Computed values

Crystal; Space group; Functional; Result
Al4Be; I4/m; a learned potential, in random cells that it relaxed and DFT didn't; ordering energy by a learned potential, in cells that it relaxed and DFT didn't -2 meV per atom
Cu2ZnSnSeS3; P1; HSE06; "calculated least direct gap 1.29 eV; calculated band gap with spin-orbit coupling 1.28 eV; density 4.81 g/cm³; energy above competing phases 4 meV/atom"
Co2NiCaO6; C2/m; r2SCAN+rVV10; volume 10.9 Å³/atom
TaInTl2S2; R3m; r2SCAN+rVV10; "shear modulus 13 GPa; Young's modulus 37 GPa"